DFT results

formula; space group; system; theory; remark; highest Γ-point phonon frequency [1/cm]; experiment
tetragonal SnAg2MgSe4; I-42m, no. 121; -; HSEsol; without LO-TO splitting; 284; -
Zr3S4Te2; P-3m1; at 6 GPa; r²SCAN+rVV10; without LO-TO splitting; 351; -
monoclinic SnSi3Ge6; Cm, no. 8; applied [010]–[100] shear of +1.12%; SevenNet-0 (machine-learned potential); without LO-TO splitting; 337; -
rhombohedral SrClBr; R-3m, no. 166; (11-20) in-plane biaxial strain of -1%; PBEsol; without LO-TO splitting; 176; -
orthorhombic AlGa4P4Sb; Imm2, no. 44; -; HSE06; without LO-TO splitting; 438; -
trigonal GaMnInF6; P312, no. 149; (0001) in-plane biaxial strain of +1.5%; PET-OMat-S (machine-learned potential); without LO-TO splitting; 465; -
monoclinic Fe3Co2; C2/m, no. 12; (001) in-plane biaxial strain of -1.2%; PET-OMat-S (machine-learned potential); without LO-TO splitting; 298; -
orthorhombic BiLi4Cs2Sb; Pmm2, no. 25; -; PBEsol; without LO-TO splitting; 387; -
CdPb2S3; Immm; -; r2SCAN; without LO-TO splitting; 235; -
tetragonal In4GaN5; I4/m, no. 87; -; r2SCAN; without LO-TO splitting; 553; -
CsZnInF6; P312; -; PBEsol; without LO-TO splitting; 466; -
orthorhombic MnTa3; Cmmm, no. 65; -; HSE06; without LO-TO splitting; 262; -
WHfMo2S8; P-6m2; -; r²SCAN+D3(BJ); without LO-TO splitting; 458; -
tetragonal InPdCa2; P4/mmm, no. 123; -; PET-OMat-S (machine-learned potential); "doubtful: it relaxed to a cell whose proportions differ from the given one's by over 8%; without LO-TO splitting"; 224; -
rock-salt PbSe; Fm-3m, no. 225; -; rVV10; without LO-TO splitting; 41; zone-centre TO phonon = 44 cm⁻¹ (300 K)
LuAg2GaS4; I-4; -; PBEsol; without LO-TO splitting; 341; -
tetragonal Hg3Zn2Te5; I-4m2, no. 119; -; Stillinger-Weber (force field); without LO-TO splitting; 258; -
orthorhombic BiIn6Ba2Sb; Amm2, no. 38; -; PBEsol; without LO-TO splitting; 150; -
cubic IrRbNaKH6; F-43m, no. 216; -; r2SCAN; without LO-TO splitting; 2202; -
Sn3Ge4C; P3m1; -1% uniaxial strain along [0001]; PBEsol; without LO-TO splitting; 567; -
monoclinic Os2Ca2Ge2C; C2/m, no. 12; applied [010]–[001] shear of +1.2%; r2SCAN; without LO-TO splitting; 935; -
rhombohedral Pb4MgS5; R-3m, no. 166; -; MACE-MPA-0 (machine-learned potential); without LO-TO splitting; 277; -
monoclinic Al3InN3As; Pm, no. 6; -; PET-OMAD-S (machine-learned potential); without LO-TO splitting; 712; -
triclinic VCuAgSO3; P1, no. 1; -; PBEsol; without LO-TO splitting; 811; -
ZrAl3-type InPd3; -; under uniaxial strain of +2% in the [001] direction; HSE06; without LO-TO splitting; 197; -
triclinic PbMg2GePAs3; P1, no. 1; constrained to the Mg2SnPbPAs3 lattice; HSE06; without LO-TO splitting; 331; -
Co3Si; P63/mmc; +2.4% uniaxial strain along [0001]; LDA; without LO-TO splitting; 366; -
orthorhombic Fe2Ir2CaSrSi4; C222, no. 21; constrained to the SrCaIr2Fe2Ge4 lattice; PBEsol; without LO-TO splitting; 433; -
cubic SnNbBa2O6; Fm-3m, no. 225; -; PBEsol; without LO-TO splitting; 719; -
Ta2VMoC4; R3m; -; SevenNet-l3i5 (machine-learned potential); without LO-TO splitting; 680; -
ScZrTaO6; P42nm; +1.2% biaxial strain in the (001) plane; MACE-MPA-0+D3(BJ) (machine-learned potential); without LO-TO splitting; 789; -
Cu2Sb-type AlMnGe; P4/nmm, no. 129; (110) in-plane biaxial strain of +1%; MACE-MPA-0 (machine-learned potential); without LO-TO splitting; 285; -